Ca2Ir2Ga in Immm by r²SCAN => density of states within about 0.4 eV of the Fermi level 0.455 states/eV per atom
Ti₂FeIr₂PdGa₂ in P4̄m2, No. 115 by GGA-PBEsol => density of states within about 0.4 eV of the Fermi level 0.415 states/eV per atom